According to AM05, a RhSbY(110) slab (F4̄3m) (6.9 Å thick) has a WF of 3.19 eV.
At the GGA-PBEsol level, a v_Ba (q = 0) center (site 1 of 2) in Ba₃MnO₉Ti₂ (P3̄m1) (supercell of 45 atoms) (remark: doubtful) shows a total spin magnetic moment of the cell of 7 μ_B.
According to r2SCAN meta-GGA, a Sb_Au (q = 0) center in AuSbSn₂ (R3̄m) (supercell of 28 atoms) has an average displacement of first-nearest-neighbor atoms away from the defect site of 0.152 angstrom and a maximum host-atom displacement of 0.162 angstrom.
As measured, the (001) surface of NaCl (Fm-3m) has a surface energy of 0.3 J/m² ((001) face, extrapolated to 0 K, cleavage or contact angle). According to r2SCAN meta-GGA, a rock-salt NaCl(001) slab (11.2 Å thick) has a surface energy γ of 0.20 J m⁻².
At the MS1 level, an AgIn₂PSe₂(100) slab (I4̄m2) (4.2 Å thick) shows an ionization energy of 4.57 eV.
At the r²SCAN+SOC level, PdSn₃Sr (I4mm) shows an electronic density of states near the Fermi level (within about 0.4 eV) of 0.307 states/eV per atom.
At the DFT-LDA level, the (010) surface of TaW3 (Immm) (4.5 Å film) shows an electronic density of states near the Fermi level (within about 0.2 eV) of 1.162 states/eV per atom.
At the GGA-PBEsol level, an I_Se center in Ag₂CdS₃SeSi (Cm) (1 out of 4) shows a substitution energy of 1.22 eV.
At the r2SCAN meta-GGA level, Li9Si2Ge (Immm) shows a computed VBM–CBM gap of 0.00 eV.
According to GGA-PBEsol, a CdZr(110) slab (P4/nmm) (8.7 Å thick) has a surface energy γ of 1.46 J m⁻².
At the r2SCAN meta-GGA level, a v_O (q = 0) center (next to 1 Cd, 3 Na and 2 Sn) in CdNa₂O₄Sn (P2/m) (supercell of 32 atoms) shows an average displacement of first-nearest-neighbor atoms away from the defect site of 0.033 angstrom and a maximum host-atom displacement of 0.141 angstrom.
According to HSE06 hybrid DFT, the (112̄0) facet of Cs₂PtF₆ (cesium hexafluoroplatinate(IV)) (P3̄m1) (12.4 Å thick) has a computed VBM–CBM gap of 4.48 eV.